Simulation summary

[r2SCAN+rVV10] clean (100) surface of Si0.5Ge0.5 with p(2×2) ordering of buckled dimers, Si3H8 adsorbed, cell footprint 1.22 nm² (remark: one random arrangement of the alloy): closest approach of the molecule's H to any surface Si atom = 1.79 angstrom, adsorption-induced elongation of the molecule's longest-stretched Si-H bond = 5 %
[transition-state theory on rev-vdW-DF2//r2SCAN+rVV10] bare NiSi(010) slab cut from the Pnma cell with b as its shortest edge, reaction [C4H9S]* + Ru(tmm)(CO)3 → [C4H9S]Ru(tmm)(CO)2* + CO (Ru(tmm)(CO)3 = tricarbonyl(trimethylenemethane)ruthenium) at a full inhibitor layer of butanethiol (bound by BuSH → C4H9S* + H*; 4.4 per nm²), at a gas pressure of 10 Pa, in a 1.13 nm² simulation cell (remark: not checked against measurements; a higher saddle may lie on the way; from a constrained structure, not a true saddle; the slab has a lower form; with estimated vibrations): log10 of net reaction events per site per second at 150 °C, disregarding competing reactions = -31.8, log10 of net reaction events per site per second at 250 °C, disregarding competing reactions = -26.2, log10 of net reaction events per site per second at 350 °C, disregarding competing reactions = -22.4